First-principles data

SnSi3 (Fmm2) | PBE | Voigt–Reuss–Hill shear modulus 36.82 GPa | E_Hill 92.54 GPa | Poisson's ratio νH in the Hill approximation 0.257 | theoretical Vickers hardness (Hv, empirical model) 5.560 GPa | longitudinal sound speed in the polycrystalline material 5.814 km s⁻¹ | polycrystalline transverse sound velocity 3.326 km s⁻¹
NiCu₆ (C2/m, #12) | MACE-MPA-0 (machine-learned potential) | Voigt–Reuss–Hill shear modulus 51.55 GPa | E_Hill 137.5 GPa | Poisson's ratio νH in the Hill approximation 0.334 | longitudinal sound speed in the polycrystalline material 4.844 km s⁻¹ | polycrystalline transverse sound velocity 2.419 km s⁻¹ | Debye temperature (elastic) 354.4 K
Bi4Sb4S6Te5Se (Pm) | SevenNet-0+D3(BJ) (machine-learned potential) | Voigt–Reuss–Hill shear modulus 12.43 GPa | E_Hill 33.95 GPa | maximum phonon frequency at Γ (simulation cell) 248.7 cm-1 | ΔH_mix relative to Bi₂Sb₂S₃Se₃ (Cm) and Bi₂Sb₂S₃Te₃ (Cm) 1.678 meV per atom
TiV3Co3PdSi4 (Pm) | SevenNet-l3i5 (machine-learned potential) | Voigt–Reuss–Hill shear modulus 62.15 GPa | E_Hill 167.8 GPa | maximum phonon frequency at Γ (simulation cell) 412.1 cm-1 | ΔH_mix relative to TiV₃Co₄Si₄ (Pm) and TiV₃Pd₄Si₄ (Pm) 11.97 meV per atom | Poisson's ratio νH in the Hill approximation 0.350 | longitudinal sound speed in the polycrystalline material 6.486 km s⁻¹
HfTi2N3 (P-3m1) | SevenNet-l3i5 (machine-learned potential) | Voigt–Reuss–Hill shear modulus 128.1 GPa | E_Hill 330.8 GPa | elastic constant C11 417.3 GPa | elastic constant C12 176.6 GPa | elastic constant C13 191.9 GPa | elastic constant C33 419.9 GPa
MgCdZn₄O₆ (P3m1, #156) | SevenNet-0 (machine-learned potential) | Voigt–Reuss–Hill shear modulus 32.97 GPa | E_Hill 90.53 GPa | elastic constant C11 174.2 GPa | elastic constant C12 90.34 GPa | elastic constant C13 82.93 GPa | elastic constant C33 209.5 GPa
Ca₄IBr₇ (Cm, #8) | PET-OMat-S (machine-learned potential) | Voigt–Reuss–Hill shear modulus 10.04 GPa | E_Hill 26.40 GPa | maximum phonon frequency at Γ (simulation cell) 206.5 cm-1 | ΔH_mix relative to CaBr₂ (Pnnm) and CaI₂ (Pnnm) 5.176 meV per atom | Poisson's ratio νH in the Hill approximation 0.315 | longitudinal sound speed in the polycrystalline material 3.356 km s⁻¹
BPS₃O (P1, #1) | PBEsol | Voigt–Reuss–Hill shear modulus 35.52 GPa | E_Hill 83.84 GPa | maximum phonon frequency at Γ (simulation cell) 908.9 cm-1 | ΔH_mix relative to BPO₄ (I-4) and BPS₄ (I-4) 100.3 meV per atom | Poisson's ratio νH in the Hill approximation 0.180 | longitudinal sound speed in the polycrystalline material 5.985 km s⁻¹